First-principles data

r²SCAN+rVV10 gives the reaction O-[C3H9Si]* + Hf(NO3)4 → O-Hf(NO3)3* + [C3H9Si]NO3 at a full inhibitor layer of (dimethylamino)trimethylsilane (bound by SiMe3(NMe2) + H* → SiC3H9* + C2H7N; 2.5 per nm²) on amorphous HfO₂ surface bearing 6.7 OH groups per nm² (surface cell area 1.19 nm²) (remark: one patch of a glass that a learned potential made) a TS Si···O distance, shorter reacting contact of 2.06 angstrom, a longer of the two reacting Si-O distances at the TS of 2.39 angstrom, a reacting Hf-O distance at the transition state, shortest of 3 of 1.97 angstrom and a largest of 3 reacting Hf–O interatomic distances at the saddle point of 2.31 angstrom.
optB88-vdW//r²SCAN+rVV10 predicts that the reaction GaCl3 → GaCl2* + Cl* at a full inhibitor layer of butanethiol (bound by BuSH → C4H9S* + ½ H2; 5.6 per nm²), less one molecule per cell, on clean TiN(100) (surface cell area 1.78 nm²) (remark: not checked against measurements; from a constrained structure, not a true saddle; other bonds change too; the reference layer relaxed to a lower form; the top may be a constrained point on the way into the layer) has an energy of the transition state with respect to the separated reactants of -0.07 eV and a ΔE_TS = E_TS(with inhibitor) − E_TS(without inhibitor), best site on each surface of 2.99 eV.
rev-vdW-DF2//r²SCAN+rVV10 gives the reaction RuCp2 → C10H9Ru* + H* (by C-H scission; RuCp2 = bis(cyclopentadienyl)ruthenium) on bare NiSi(010), in the setting Pnma, whose b is the shortest axis (1.13 nm² cell) (remark: r2SCAN+rVV10 missed its lab check on barriers; a higher saddle may lie on the way; crowded by its periodic images; the slab has a lower form) an energy of the transition state with respect to the separated reactants of -0.51 eV.
optB88-vdW//r²SCAN+rVV10 gives the reaction MoO2Cl2 → MoO2Cl* + Cl* at a full inhibitor layer of 3-hexyne (bound by hexyne + H* → C6H11*; 2.8 per nm²), less one molecule per cell, on wurtzite CoO(0001) with 5.7 bridging OH per nm² (a model of cobalt's native oxide) (1.40 nm² cell) (remark: not checked against measurements; a surface atom is drawn up, over an unknown barrier; the reference layer relaxed to a lower form; this method nearly closes the oxide's gap) a ΔE_rxn (separated reactants → adsorbed products) of -2.05 eV.